With r²SCAN+rVV10, we obtain for the reaction RuO4 → RuO3* + O* at a full inhibitor layer of trimethoxy(propyl)silane (bound by Si(nPr)(OMe)3 → SiC6H15O3* + ½ H2; 1.9 per nm²), less one molecule per cell, on Ru (0001), bare (1.57 nm² cell) (remark: not checked against measurements) a reaction energy before product desorption, relative to the separated reactants of -5.89 eV.
With optB88-vdW//rev-vdW-DF2, we obtain for the reaction MoCp2* + O* → Mo(Cp)* + cyclo[CH(O)CHCHCHCH]* on Mo(321) (remark: this method puts whole depositions too far uphill) a reaction energy for separately adsorbed reactants and products of 1.42 eV.
Calculations on the etch step (*O)2Si(CH3)2 + HF(g) → (*O)2SiF(CH3) + CH4(g) (HF replacing CH3) on amorphous SiO2 with 4.1 Si-CH3 per nm² (at the Si that starts bonded to O at 1.64, O at 1.65, C at 1.84 and C at 1.85 Å, whose 1.84 Å bond breaks, 1.45 nm² cell) with r²SCAN+rVV10 (remark: not checked against measurements; may include the release of crowding strain; one patch of a glass that a learned potential made; one site of one small amorphous model) yield an overall reaction energy (isolated reactants to isolated products) of -2.34 eV, a ΔE (separated reactants → adsorbed products) of -2.42 eV and an energy required to desorb the volatile reaction product of 0.08 eV.
Calculations on the Cl-transfer step from adsorbed SiHCl3 to the Rh(211) surface, SiHCl3* → SiHCl2* + Cl* with optB88-vdW//rev-vdW-DF2 (remark: not checked against measurements) yield a reaction energy for separately adsorbed reactants and products of -1.79 eV.